DFT results

According to HSE06 ΔSCF, a Zr atom (bonded to 7 O at 2.03 to 2.60 Å; 2.4 Å from the defect's centre; 3.9 Å into the amorphous ZrO2 from the interface) at an O vacancy (charge 0; 4.1 Å into the amorphous ZrO2 from the interface) in a stack of a-ZrO₂/a-Al₂O₃ stack (remark: atoms' shifts narrowly missed their lab check; one small model of the interface; includes a wider rearrangement of the stack) has a Zr 3d core-level shift (CLS) referenced to the same atom in the defect-free cell of -1.63 eV. According to r²SCAN ΔSCF on HSE06 geometries, a Zr atom (bonded to 6 O at 2.04 to 2.26 Å; 2.3 Å from the defect's centre; 4.0 Å into the orthorhombic Hf0.5Zr0.5O2 from the interface) at an O vacancy (charge +2; 4.5 Å into the orthorhombic Hf0.5Zr0.5O2 from the interface) in a stack of orthorhombic Hf₀.₅Zr₀.₅O₂(100)/amorphous SiO₂ stack (remark: atoms' shifts narrowly missed their lab check; one small model of the interface; the alloy is an ordered stand-in) has a Zr 3d core-level shift from the average line within undefected orthorhombic-phase Hf₀.₅Zr₀.₅O₂ of 0.40 eV. At the HSE06 ΔSCF on r²SCAN geometries level, the vacancy–H complex (V_Zr–Hᵢ) in zircon (ZrSiO₄) (charge -1, atom: Zr with 7 O at 1.98 to 2.24 Å, 3.6 Å from the defect) (remark: such values missed their lab check, which had only other elements) shows a Zr 3d XPS chemical shift relative to the defect-free host of -0.47 eV.